Computed values

At the r²SCAN+rVV10 level, a bilayer of α-In2Se3-type In2S3 (fourfold side down) on α-In2Se3-type In2S3 (fourfold side up) with its upper layer shifted 1/6 of the cell's long diagonal from AcBbA AbBcA stacking (at +2% biaxial strain, sites lettered from the bottom, anions in capitals, AcBbA BcCaB is at 1/3) (remark: not checked against measurements; a layer's own planes slip at some shifts, so it may keep its form only by symmetry) shows an energy relative to AcBbA BcCaB stacking of 57.34 meV per unit cell, an interlayer spacing between the facing atomic planes of 3.241 Å and an electrostatic potential step (vacuum above minus below) of -38.9 mV.